Simulation summary

Formula  Functional  Remark  ΔE$_v$ (film relative to the substrate) [eV]  ΔE$_c$ (film relative to the substrate) [eV]
orthorhombic As$_2$O$_5$(110) on top of rhombohedral Cs$_2$O(10$\bar{1}$4)  r2SCAN+rVV10 with HSE06 band edges  -  -2.69  -1.17
rock-salt NaI(110) on top of tetragonal CuInS$_2$(110)  r2SCAN+rVV10 with HSE06 band edges  -  -1.36  1.92
monoclinic ZrO$_2$(11$\bar{1}$) on top of cubic Li$_2$Te(110)  r2SCAN+rVV10 with HSE06 band edges  -  -2.74  -0.461
SiC(110) [F$\bar{4}$3m] on top of cubic NaF(100)  r2SCAN+rVV10 with HSE06 band edges  -  3.81  -2.80
monoclinic HfS$_3$(001) on top of chalcopyrite CuBS$_2$(101)  r2SCAN+rVV10 with HSE06 band edges  -  -1.02  -1.82
zinc-blende BeTe(110) on top of tetragonal K$_2$HgO$_2$(001)  r2SCAN+rVV10 with HSE06 band edges  -  -1.03  -1.93
orthorhombic BaSiO$_3$(001) on top of rhombohedral KTbS$_2$(10$\bar{1}$4)  r2SCAN+rVV10 with HSE06 band edges  4f levels left out  -2.11  1.21
F-43m AlAs(110) on R3m MoS2(0001)  r2SCAN+rVV10 with HSE06 band edges  -  -0.0507  0.518
trigonal ZrS$_2$(0001) on top of cubic Rb$_2$S(111)  r2SCAN+rVV10 with HSE06 band edges  -  -0.818  -2.11
rhombohedral NaInSe$_2$(10$\bar{1}$4) on top of orthorhombic Sb$_2$Se$_3$(101)  r2SCAN+rVV10 with HSE06 band edges  -  0.320  0.760
tetragonal InPS$_4$(100) on top of monoclinic Al$_2$O$_3$(100)  r2SCAN+rVV10 with HSE06 band edges  -  0.294  -2.88
F-43m GaSb(111)A on P-3m1 CaMg2As2(0001)  r2SCAN+rVV10 with HSE06 band edges  -  0.772  -0.456